First-principles data

We ran PBEsol+D3 on In6AlAs7 (space group R3m) and found that its V/N is 27.4 Å3/atom.